Compound, Symmetry, Theory, D(E) averaged from about 0.4 eV below to about 0.4 eV above EF [states/eV per atom]
triclinic RuTeCl, "P1, No. 1", optB88-vdW, 0.495